First-principles data

HgZnGeTe4 (#5); r2SCAN; energy of mixing from Hg2GeTe4 and Zn2GeTe4 in the I-4 structure: 13.52 meV/atom